r2SCAN predicts that the recoil ejection of GeH from the surface of hydrogen-terminated germanium (110) surface with one H on each topmost atom (kick along the outward normal to the group GeH as a whole, which has 3 Ge-Ge bonds to the surface and whose Ge lies 1.26 Å below the highest atom, 1.36 nm² cell at 0 K) has a mean length of its Ge-Ge bonds to the surface (before the kick) of 2.44 Å, a Ge-H bond length within the group (before the kick) of 1.55 Å and a net charge of the group from Bader analysis before the impulse of 0.00 e.